Simulation summary

When Na5Hg2 (Ibam) is calculated with r²SCAN, the calculated density is 4.26 g/cc, the energy above the lowest-energy combination of other phases is 7 meV per atom, the atomisation energy per atom is 1.07 eV/atom and the DOS at EF is 0.36 per eV per atom.
When Y4CuTe3 (R-3m) is calculated with r²SCAN+rVV10, the calculated density is 6.04 g/cc, the energy above the lowest-energy combination of other phases is 78 meV per atom, the atomisation energy per atom is 4.82 eV/atom and the DOS at EF is 0.51 per eV per atom.